Simulation summary

According to r2SCAN+rVV10, cubic perovskite CsCaBr3 (space group Pm-3m) (remark: without LO-TO splitting) has a highest Γ-point phonon frequency of 219 cm^-1.